Computed values

r2SCAN meta-GGA run on (103) UCu2Si2 surface in No. 139, outermost layer Cu, subsurface Si finished: work function = 4.0 eV
HSE06 hybrid DFT run on (001) PbBiVO5 surface in No. 12, outermost layer O, subsurface V, from the bulk band edges finished: electron affinity = 4.4 eV
r2SCAN meta-GGA run on (001) SmRu2Ge2 surface in No. 139, outermost layer Sm, subsurface Ge and, on the other side, outermost layer Ge, subsurface 2 Ru finished: mean surface energy = 1.36 J/m², mean tensile surface stress averaged over directions = 0.2 N/m
HSE06 hybrid DFT run on CuScHfSe4 in No. 74, Vac_{Se} defect, Wyckoff 8i, at 0.24 0.25 0.01 in direct coordinates (remark: further charges may be stable) finished: transition level above valence band (+2/+1) = 0.57 eV, transition level below conduction band (+2/+1) = 0.02 eV, transition level above valence band (+1/0) = 0.59 eV, transition level below conduction band (+1/0) = 0.00 eV
r2SCAN with HSE06 band edges run on MgBeSi2P4 in No. 82, Vac_{P} defect, at the chemical potential limit most favorable to the defect (remark: further charges may be stable) finished: formation energy with Fermi level at valence band top (charge +1) = 1.16 eV, formation energy with Fermi level at valence band top (charge 0) = 2.10 eV, formation energy with Fermi level at valence band top (charge -1) = 3.55 eV
r2SCAN meta-GGA run on (103) Ba3In2O6 surface in No. 139, outermost layer Ba, subsurface 2 O, from the bulk band edges finished: electron affinity = 2.0 eV
HSE06 hybrid DFT run on palladium(II) sulfate (PdSO4) in No. 15, Li_{i} defect (remark: further charges may be stable) finished: transition level above valence band (+1/0) = 2.04 eV, transition level below conduction band (+1/0) = 1.11 eV
HSE06 hybrid DFT run on CuGePS in R3m, C on P's site finished: transition level above valence band (0/-1) = 0.05 eV, transition level below conduction band (0/-1) = 0.59 eV
r2SCAN with HSE06 band edges run on Mg2GaSbN4 in No. 31, H_{i} defect, at the chemical potential limit most favorable to the defect finished: formation energy with Fermi level at valence band top (charge +1) = -0.76 eV, formation energy with Fermi level at valence band top (charge 0) = 1.85 eV, formation energy with Fermi level at valence band top (charge -1) = 4.69 eV
r2SCAN meta-GGA run on RbNdP4O12 in C2/c, neutral P vacancy, site 8f at 0.22 0.48 0.44, P-rich finished: formation energy = 10.6 eV
r2SCAN with HSE06 band edges run on Cu2ZnSnS4 in I-4, Al on Zn's site finished: transition level above valence band (+1/0) = 1.29 eV, transition level below conduction band (+1/0) = 0.02 eV
r2SCAN+rVV10 run on (001) SrZnBi2 surface in No. 139, outermost layer 2 Bi, subsurface Sr finished: work function = 5.0 eV